Calculated properties

When In<sub>2</sub>N<sub>5</sub>Sc<sub>2</sub>Y [Imm2] is calculated with PBEsol, the Debye temperature from elastic wave velocities is 597.2 K.
When BrCl<sub>3</sub>HgNa<sub>2</sub> [Amm2] is calculated with PET-OMAD-S+D3(BJ) (machine-learned potential), the v<sub>t</sub> (polycrystal) is 1.607 km/s and the Debye temperature from elastic wave velocities is 184.6 K.
When TaPt2Ni [I4/mmm] is calculated with rev-vdW-DF2, the average DOS within approximately ±0.2 eV of the Fermi level is 0.426 states/eV per atom and the average electron speed at the Fermi level is 4.780 10⁵ m/s.
When Li<sub>2</sub>Na<sub>2</sub>P<sub>2</sub>Sr [R-3m] is calculated with r²SCAN, the m<sub>e</sub>* is 0.42 m_0.